Simulation summary

HfNF (F-43m), -3.6% uniaxial strain along [111] by PET-MAD-S 1.6+D3(BJ) (machine-learned potential) => total energy per atom referenced to zero strain 7.448 meV/atom, applied uniaxial stress (σ > 0 for tension) -6.325 GPa
monoclinic Ni-Cu compound Ni3Cu5 (Cm, no. 8), +1.5% biaxial strain in the (001) plane by PBEsol => total energy per atom referenced to zero strain 3.442 meV/atom, direction-averaged in-plane stress σip (positive for tension) 3.379 GPa
Ge2SSe, free-standing 2D crystal, +1% uniaxial strain in its plane, at right angles to a shortest lattice vector by PBEsol => total energy per atom referenced to zero strain 0.204 meV/atom, σ2D (uniaxial, tensile positive) 0.169 N/m
trigonal W4S7Se (P3m1, no. 156), +2.4% biaxial strain in the (0001) plane by PBE+D3(BJ) => total energy per atom referenced to zero strain 17.79 meV/atom, direction-averaged in-plane stress σip (positive for tension) 6.440 GPa
Y2SiGeO7 (Cm), -3% uniaxial strain along [010] by r2SCAN => total energy per atom referenced to zero strain 3.775 meV/atom, applied uniaxial stress (σ > 0 for tension) -2.727 GPa
trigonal Cd2SSe (P3m1, no. 156), -3.6% biaxial strain in the (0001) plane by PBE => total energy per atom referenced to zero strain 20.50 meV/atom, direction-averaged in-plane stress σip (positive for tension) -3.173 GPa
tantalum disulfide, free-standing 2D crystal, -1% biaxial strain in its plane by SevenNet-0 (machine-learned potential) => total energy per atom referenced to zero strain 1.948 meV/atom, mean in-plane stress (σxx + σyy)/2 (negative in compression) -0.985 N/m
orthorhombic GeSiO4 (Cmmm, no. 65), +3% uniaxial strain along [010], other dimensions held by rigid-ion Morse (force field) => total energy per atom referenced to zero strain 12.00 meV/atom, applied uniaxial stress (σ > 0 for tension) 13.68 GPa
orthorhombic hafnium tantalum nitride (HfTaN2) (Amm2, no. 38), +1% uniaxial strain along [001] by PET-OMat-S (machine-learned potential) => total energy per atom referenced to zero strain 1.504 meV/atom, applied uniaxial stress (σ > 0 for tension) 4.310 GPa
Sn2Ge5Si (P3m1), -1.6% biaxial strain in the (0001) plane by SevenNet-l3i5 (machine-learned potential) => total energy per atom referenced to zero strain 3.705 meV/atom, direction-averaged in-plane stress σip (positive for tension) -1.450 GPa
trigonal indium gallium aluminum phosphide (InGaAlP3) (P3m1, no. 156), -2% biaxial strain in the (0001) plane by PET-OMat-S (machine-learned potential) => total energy per atom referenced to zero strain 9.109 meV/atom, direction-averaged in-plane stress σip (positive for tension) -3.322 GPa
Ni3Fe (C2/m), +0.5% biaxial strain in the (001) plane by EAM (force field) => total energy per atom referenced to zero strain 0.367 meV/atom, direction-averaged in-plane stress σip (positive for tension) 1.046 GPa
orthorhombic platinum palladium silicide (PtPdSi2) (Pmc21, no. 26), +1.2% biaxial strain in the (010) plane by MACE-MPA-0 (machine-learned potential) => total energy per atom referenced to zero strain 2.866 meV/atom, direction-averaged in-plane stress σip (positive for tension) 2.506 GPa
Sn2GeSeTe2 (P-3m1), +1.6% biaxial strain in the (0001) plane by PET-OMAD-S (machine-learned potential) => total energy per atom referenced to zero strain 2.145 meV/atom, direction-averaged in-plane stress σip (positive for tension) 0.805 GPa
cubic Si5Ge3 (P-43m, no. 215), -2% biaxial strain in the (110) plane by Tersoff (force field) => total energy per atom referenced to zero strain 10.64 meV/atom, direction-averaged in-plane stress σip (positive for tension) -4.152 GPa
rhombohedral InAlAsSb (R3m, no. 160), -1.2% biaxial strain in the (0001) plane by PBE => total energy per atom referenced to zero strain 2.763 meV/atom, direction-averaged in-plane stress σip (positive for tension) -1.290 GPa
monoclinic indium gallium aluminum nitride (In2Ga3AlN6) (Cm, no. 8), +0.75% biaxial strain in the (100) plane by GFN1-xTB (tight binding) => total energy per atom referenced to zero strain 0.854 meV/atom, direction-averaged in-plane stress σip (positive for tension) 1.277 GPa
monoclinic CsReN2F2 (C2/c, no. 15), +1% uniaxial strain along [100] by PBEsol => total energy per atom referenced to zero strain 0.110 meV/atom, applied uniaxial stress (σ > 0 for tension) 0.404 GPa
tetragonal strontium lead titanium oxide (SrPbTi2O6) (P4/mmm, no. 123), +0.5% biaxial strain in the (001) plane by PBE => total energy per atom referenced to zero strain 0.514 meV/atom, direction-averaged in-plane stress σip (positive for tension) 1.602 GPa
Sc2InGaS6 (Cm), -2% biaxial strain in the (001) plane by PET-OMat-S (machine-learned potential) => total energy per atom referenced to zero strain 4.674 meV/atom, direction-averaged in-plane stress σip (positive for tension) -1.708 GPa
rhombohedral Sm-Y-Cd-Zn compound Sm2YCdZn4 (R-3m, no. 166), -2% uniaxial strain along [0001] by PET-OMat-S (machine-learned potential) => total energy per atom referenced to zero strain 2.407 meV/atom, applied uniaxial stress (σ > 0 for tension) -1.772 GPa
HfSnSe2Te2, free-standing 2D crystal, +2% uniaxial strain in its plane, at right angles to a shortest lattice vector by PET-OMat-S (machine-learned potential) => total energy per atom referenced to zero strain 1.097 meV/atom, σ2D (uniaxial, tensile positive) 0.282 N/m
orthorhombic In2VPO8 (Amm2, no. 38), +2.4% biaxial strain in the (001) plane by PET-OMAD-S (machine-learned potential) => total energy per atom referenced to zero strain 8.768 meV/atom, direction-averaged in-plane stress σip (positive for tension) 4.338 GPa
tetragonal GeSi5 (I-4m2, no. 119), -1.5% biaxial strain in the (110) plane by PBEsol => total energy per atom referenced to zero strain 4.844 meV/atom, direction-averaged in-plane stress σip (positive for tension) -2.550 GPa